According to r2SCAN+rVV10, RbTaOF4 in C2/m has a calculated smallest valence-to-conduction band separation at the same k-point of 4.93 eV.
According to hybrid DFT (HSE06), RbLiY2Te4 in R-3m has a calculated smallest valence-to-conduction band separation at the same k-point of 2.88 eV.
According to r2SCAN+D4, (P4N4Br8)(BrCl)2 in P-1, #2 has a formation energy per atom of -0.34 eV atom⁻¹.
At the DFT (r2SCAN) level, ZnTa2S4 in Pnnm, #58 shows a volume per atom of 17.4 Å³/atom.
At the DFT-PBE level, Ni2SiAs in P21/m shows a volume per atom of 13.4 Å³/atom.
At the r2SCAN+U level, FeSnO2F2 in I4_1md, #109 shows a volume per atom of 12.2 Å³/atom.
At the DFT (r2SCAN) level, CuGa2Se4 in P-42m, #111 shows a volume per atom of 23.4 Å³/atom.
According to DFT (r2SCAN), Cs4PtCN2 in C2/m, #12 (NM calculation) has a formation energy per atom of -0.39 eV atom⁻¹.
According to GW (G₀W₀@r2SCAN), CsCl-type CsAu in Pm-3m (start: r²SCAN) has a calculated energy gap of 2.43 eV. As measured, it has an optical gap of 2.6 eV (CsCl type, 298 K).
At the DFT-PBE level, ErFe2Si2 in I4/mmm, #139 shows a modulus of rigidity (G) of 71 GPa and a modulus of elasticity of 184 GPa.
According to r2SCAN+D4, LiAgTe2F10 in P2/c, #13 has a density of 4.57 g/cm³ and a formation energy with respect to competing phases of 13 meV atom⁻¹.
According to DD-RSH-CAM with spin-orbit coupling, Ca2(CN2)I2 in C2/m, #12 has a calculated excess of the smallest direct bandgap over the fundamental bandgap at the DD-RSH-CAM level of 0.00 eV.
According to DD-r2SCANH with spin-orbit coupling, wurtzite-stannite Cu2ZnSiS4 has a calculated energy gap of 2.92 eV. When it is measured, the band gap is 3.25 eV (orthorhombic, wurtzite-derived).
According to r2SCAN+rVV10, B4SeS3 in R3m has a formation energy per atom of -0.40 eV atom⁻¹.
At the DFT (r2SCAN) level, PtNbSe2 in P63/mmc shows a modulus of rigidity (G) of 48 GPa and a modulus of elasticity of 126 GPa.
According to HSE06+D3, alpha-MnTe in P6_3/mmc, #194 has a net spin moment of 0.00 μ_B/atom.